r²SCAN gives a random zinc-blende Ga0.5Al0.5P alloy a mean QTAIM (Bader) charge of Ga of 0.93 e, a mean QTAIM (Bader) charge of Al of 2.21 e and a mean QTAIM (Bader) charge of P of -1.57 e.

r²SCAN+rVV10 gives zinc blende Ga0.75Sc0.25N with In on 8.33% of the cation sites (stress-free, one quasi-random Ga32Sc12In4N48 cell) a mean Ga charge state from Bader partitioning, positive for electron loss of 1.63 e, a mean Sc charge state from Bader partitioning, positive for electron loss of 1.88 e, a mean In charge state from Bader partitioning, positive for electron loss of 1.52 e and a mean N charge state from Bader partitioning, positive for electron loss of -1.68 e.

r²SCAN+rVV10 gives Ga0.75Sc0.25N (wurtzite), Y content 2.08% of cation sites (stress-free, one quasi-random Ga35Sc12YN48 cell) a mean Ga charge state from Bader partitioning, positive for electron loss of 1.65 e, a mean Sc charge state from Bader partitioning, positive for electron loss of 1.89 e, a mean Y charge state from Bader partitioning, positive for electron loss of 1.97 e and a mean N charge state from Bader partitioning, positive for electron loss of -1.71 e.

r²SCAN+rVV10 predicts that wurtzite GaN with In on 16.7% of the cation sites ((0001) film at 0% biaxial strain, one quasi-random Ga40In8N48 cell) has a mean Ga charge state from Bader partitioning, positive for electron loss of 1.66 e, a mean In charge state from Bader partitioning, positive for electron loss of 1.57 e and a mean N charge state from Bader partitioning, positive for electron loss of -1.65 e.

r²SCAN+rVV10 predicts that wurtzite GaN with 16.7% Zn and 8.33% Nb on the cation sublattice (stress-free, one quasi-random Ga36Zn8Nb4N48 cell) has a mean Ga charge state from Bader partitioning, positive for electron loss of 1.66 e, a mean Zn charge state from Bader partitioning, positive for electron loss of 1.12 e, a mean Nb charge state from Bader partitioning, positive for electron loss of 2.36 e and a mean N charge state from Bader partitioning, positive for electron loss of -1.63 e.

r²SCAN+rVV10 predicts that zinc blende GaN with Lu on 25% of the cation sites (stress-free, one quasi-random Ga36Lu12N48 cell) has a mean Ga charge state from Bader partitioning, positive for electron loss of 1.62 e, a mean Lu charge state from Bader partitioning, positive for electron loss of 1.93 e and a mean N charge state from Bader partitioning, positive for electron loss of -1.70 e.

r²SCAN+rVV10 predicts that GaN (wurtzite), B content 16.7% of cation sites ((0001) film at +1% biaxial strain, one quasi-random Ga40B8N48 cell) has a mean Ga charge state from Bader partitioning, positive for electron loss of 1.66 e, a mean B charge state from Bader partitioning, positive for electron loss of 2.19 e and a mean N charge state from Bader partitioning, positive for electron loss of -1.74 e.

r²SCAN+rVV10 gives Zn-Ta co-doped h-BN-like GaN (16.7% Zn, 8.33% Ta of cation sites), constrained to be planar (stress-free, one quasi-random Ga36Zn8Ta4N48 cell) a mean Ga charge state from Bader partitioning, positive for electron loss of 1.70 e, a mean Zn charge state from Bader partitioning, positive for electron loss of 1.15 e, a mean Ta charge state from Bader partitioning, positive for electron loss of 2.55 e and a mean N charge state from Bader partitioning, positive for electron loss of -1.68 e.

r²SCAN+rVV10 gives Ga0.75Sc0.25N (wurtzite), Y content 16.7% of cation sites (stress-free, one quasi-random Ga28Sc12Y8N48 cell) a mean Ga charge state from Bader partitioning, positive for electron loss of 1.62 e, a mean Y charge state from Bader partitioning, positive for electron loss of 1.99 e, a mean Sc charge state from Bader partitioning, positive for electron loss of 1.89 e and a mean N charge state from Bader partitioning, positive for electron loss of -1.75 e.

r²SCAN+rVV10 gives wurtzite GaN with Be on 6.25% of the cation sites and compensating vacancies on 2.08% of the N sites (stress-free, one quasi-random Ga45Be3N47 cell) a mean Ga charge state from Bader partitioning, positive for electron loss of 1.66 e, a mean Be charge state from Bader partitioning, positive for electron loss of 1.73 e and a mean N charge state from Bader partitioning, positive for electron loss of -1.70 e.

r²SCAN+rVV10 gives Hf0.5Zr0.5O2 (polar orthorhombic Pca2₁) doped with Ga on 6.25% of the cation sublattice and charge-balanced by vacancies on 1.56% of O sites (clamped to the polar phase's (001) plane at +3% biaxial strain, in its own lowest orientation, one quasi-random Hf15Zr15Ga2O63 cell) a mean Ga charge state from Bader partitioning, positive for electron loss of 2.00 e, a mean Hf charge state from Bader partitioning, positive for electron loss of 2.73 e, a mean Zr charge state from Bader partitioning, positive for electron loss of 2.69 e and a mean O charge state from Bader partitioning, positive for electron loss of -1.35 e.

r²SCAN+rVV10 gives GaN (wurtzite), La content 25% of cation sites (stress-free, one quasi-random Ga36La12N48 cell) a mean Ga charge state from Bader partitioning, positive for electron loss of 1.61 e, a mean La charge state from Bader partitioning, positive for electron loss of 1.84 e and a mean N charge state from Bader partitioning, positive for electron loss of -1.67 e.

r²SCAN+rVV10 gives GaN (wurtzite), Sc content 37.5% of cation sites (stress-free, one quasi-random Ga30Sc18N48 cell) a mean Ga charge state from Bader partitioning, positive for electron loss of 1.64 e, a mean Sc charge state from Bader partitioning, positive for electron loss of 1.89 e and a mean N charge state from Bader partitioning, positive for electron loss of -1.73 e.

r²SCAN+rVV10 gives NaCl-type GaN with Sc substituting 45.8% of the cations (stress-free, one quasi-random Ga26Sc22N48 cell) a mean Ga charge state from Bader partitioning, positive for electron loss of 1.68 e, a mean Sc charge state from Bader partitioning, positive for electron loss of 1.91 e and a mean N charge state from Bader partitioning, positive for electron loss of -1.79 e.

r²SCAN+rVV10 predicts that Nd-doped zinc-blende GaN (8.33% of cations replaced) (stress-free, one quasi-random Ga44Nd4N48 cell) has a mean Ga charge state from Bader partitioning, positive for electron loss of 1.64 e, a mean Nd charge state from Bader partitioning, positive for electron loss of 1.87 e and a mean N charge state from Bader partitioning, positive for electron loss of -1.66 e.

r²SCAN+rVV10 predicts that rock salt GaN with Ca on 33.3% of the cation sites and Ta on 16.7% of the cation sites (stress-free, one quasi-random Ga24Ca16Ta8N48 cell) has a mean Ga charge state from Bader partitioning, positive for electron loss of 1.60 e, a mean Ta charge state from Bader partitioning, positive for electron loss of 2.56 e, a mean Ca charge state from Bader partitioning, positive for electron loss of 1.45 e and a mean N charge state from Bader partitioning, positive for electron loss of -1.71 e.